According to r²SCAN+rVV10, NbBO<sub>4</sub>(110) deposited on Si<sub>3</sub>Ge(210) [diamond structure (310)] has an interface separation energy of 1.29 J/m², a shortest film–substrate distance of 1.67 Å and an interfacial dipole energy of 0.447 eV. According to r²SCAN+rVV10, Nb<sub>2</sub>Se(001) deposited on rhombohedral Al<sub>2</sub>O<sub>3</sub>(01-12) (remark: this method failed a lab check: work of separation) has an interface separation energy of 0.961 J/m². At the r²SCAN+rVV10 level, NiGe(001) deposited on Ni<sub>2</sub>Si(001) shows an interface separation energy of 3.20 J/m², a shortest film–substrate distance of 2.21 Å and a contact potential of 0.000208 eV. At the r²SCAN+rVV10 level, c-BN(100) deposited on InGaN<sub>2</sub>(100) [wurtzite (11-20)] shows an interface separation energy of 2.56 J/m², a shortest film–substrate distance of 1.44 Å and an interfacial dipole energy of 0.695 eV. According to r²SCAN+rVV10, P63/mcm Y5Ge3(0001) on P63/mmc Ru(0001) has an interface separation energy of 3.22 J/m², a shortest film–substrate distance of 2.45 Å and a contact potential of -1.75 eV. According to r²SCAN+rVV10, TiGe<sub>2</sub>(010) deposited on Ca<sub>2</sub>Ge(100) (remark: this method failed a lab check: work of separation) has an interface separation energy of 1.55 J/m². According to r²SCAN+rVV10, Ca<sub>4</sub>As<sub>2</sub>O(101) deposited on MgB<sub>4</sub>(001), lattice match 2 has an interface separation energy of 1.36 J/m² and a shortest film–substrate distance of 2.17 Å. At the r²SCAN+rVV10 level, P-6m2 WN(0001) on Fdd2 PdF4(100) (remark: this method failed a lab check: work of separation) shows an interface separation energy of 5.75 J/m². According to r²SCAN+rVV10, CuAl<sub>2</sub>(101) deposited on Rh<sub>2</sub>P(100), lattice match 2 has an interface separation energy of 4.83 J/m², a shortest film–substrate distance of 2.39 Å and a contact potential of -0.143 eV. At the r²SCAN+rVV10 level, Pnma Sb2Se3(101) on P-3m1 SrZn2As2(10-11) shows an interface separation energy of 0.462 J/m², a shortest film–substrate distance of 2.51 Å and an interfacial dipole energy of 1.01 eV. At the r²SCAN+rVV10 level, SiC(110) (F-43m) deposited on K<sub>2</sub>Se(110) shows an interface separation energy of 0.937 J/m², a shortest film–substrate distance of 2.41 Å and an interfacial dipole energy of 2.58 eV. At the r²SCAN+rVV10 level, PbTe(110) deposited on CuGaS<sub>2</sub>(110) shows an interface separation energy of 0.367 J/m², a shortest film–substrate distance of 2.63 Å and an interfacial dipole energy of -0.754 eV. At the r²SCAN+rVV10 level, cubic ZrO<sub>2</sub>(111) deposited on Sr<sub>2</sub>Si(100) shows an interface separation energy of 0.687 J/m², a shortest film–substrate distance of 2.43 Å and an interfacial dipole energy of 1.11 eV. According to r²SCAN+rVV10, TaGe<sub>2</sub>(10-10) deposited on CdSnAs<sub>2</sub>(110) (remark: this method failed a lab check: work of separation) has an interface separation energy of 1.65 J/m². According to r²SCAN+rVV10, Al(111) deposited on Cu<sub>3</sub>Sn(100), lattice match 2 has an interface separation energy of 2.27 J/m², a shortest film–substrate distance of 2.58 Å and a contact potential of -0.685 eV. At the r²SCAN+rVV10 level, a film of Zn(0001) on C-terminated W<sub>2</sub>C(110) shows a work of interfacial separation per unit area of 1.84 J/m², an adhesion energy W<sub>ad</sub> (capped at twice the metal's surface energy) of 1.15 J/m², a wetting angle θ of 0 deg and an equilibrium interfacial distance d<sub>0</sub> of 2.01 Å. According to r²SCAN+rVV10, CaAg(001) deposited on Mg<sub>2</sub>Ge(110), lattice match 3 (remark: this method failed a lab check: work of separation) has an interface separation energy of 1.35 J/m². According to r²SCAN+rVV10, In(101) deposited on Co<sub>2</sub>Si(001) has an interface separation energy of 2.40 J/m², a shortest film–substrate distance of 2.54 Å and a contact potential of -0.782 eV. At the r²SCAN+rVV10 level, Nb(100) deposited on AlGaN<sub>2</sub>(010) [wurtzite (10-10)] (remark: this method failed a lab check: work of separation) shows an interface separation energy of 3.05 J/m². According to r²SCAN+rVV10, CaO(100) (Fm-3m) grown on BaNiO3(11-20) (P63/mmc) has an interface separation energy of 0.827 J/m², a shortest film–substrate distance of 2.29 Å and an interfacial dipole energy of -0.429 eV. At the r²SCAN+rVV10 level, PtSi(011) deposited on BaAl<sub>2</sub>Te<sub>4</sub>(100) (remark: this method failed a lab check: work of separation) shows an interface separation energy of 0.502 J/m². At the r²SCAN+rVV10 level, CaSO<sub>4</sub>(010) deposited on Zr<sub>3</sub>GeO<sub>8</sub>(001) shows an interface separation energy of 0.776 J/m², a shortest film–substrate distance of 2.44 Å and an interfacial dipole energy of -0.446 eV. At the r²SCAN+rVV10 level, P63/mmc Re(0001) on I41/amd CaCrO4(100) (remark: this method failed a lab check: work of separation) shows an interface separation energy of 1.66 J/m². At the r²SCAN+rVV10 level, SrO(100) deposited on AlP(100) shows an interface separation energy of 1.38 J/m², a shortest film–substrate distance of 1.78 Å and an interfacial dipole energy of -3.65 eV.